Simulation summary

| compound | space group | system | method | remark | result |
|---|---|---|---|---|---|
| AlInCdO4 | R3m | under biaxial strain of -0.75% in the (0001) plane | LDA | - | volume per atom 11.9 Å^3/atom |
| ZrHfN2 | P-3m1 | uniaxial [11-20] strain of -1.5% | LDA | - | N(E) within ~0.2 eV of EF 0.279 states/eV per atom; E_strained − E_unstrained 4.136 meV atom⁻¹; uniaxial normal stress (compression negative) -7.516 GPa |
| ZnSn4S5 | I4/mmm | - | BLYP | - | effective mass of electrons 0.32 m_e |
| ScYSi2O7 | C2/c | ordered C2 structure with 33% unlike-atom pairs | PBEsol | - | E_f -3.29 eV/atom |
| strontium lanthanum gallate | I4mm | uniaxial [110] strain of +2% | PBE | - | effective mass of electrons 0.70 m_e |
| IrCo3GeSi3 | R3 | - | r2SCAN | without LO-TO splitting | ω_max(Γ) 410 1/cm |
| Bi2Sb4Te9 | - | two-dimensional crystal, -1% equibiaxial in-plane strain | PBE | - | electron affinity χ 4.27 eV |
| Al2PAs | R3m | -2.4% biaxial strain in the (11-20) plane | PBE+D4 | - | volume per atom 20.9 Å^3/atom |
| silver aluminate | R3m | - | r2SCAN | doubtful | harmonic mean of the directional hole effective masses 1.415 m_e |
| Al4Ir | C2/m | under 10 GPa | PBE | - | volume per atom 14.2 Å^3/atom |
| ZrNbCN | P4/mmm | - | PET-OMat-S (machine-learned potential) | without LO-TO splitting | ω_max(Γ) 551 1/cm |
| VNa5O4 | Pmmn | - | PBE+U | - | calculated E_CBM − E_VBM over the mesh k-points only (may exceed the true Eg, taken as 0 if below 0.1 eV) 0.34 eV |
| Sn3GeSi2N8 | C2 | uniaxial [010] strain of -0.8% | PBE | - | effective mass of electrons 0.20 m_e |
| TaSbO5 | I4mm | under 2 GPa | HSE06@PBE | - | calculated minimum direct band gap 3.954 eV |
| NaKO8I2 | R-3m | - | PBEsol | - | volume per atom 17.0 Å^3/atom |
| Ga3InS4 | P3m1 | constrained to the InGa3Se4 lattice | LDA | - | calculated minimum direct band gap 0.574 eV |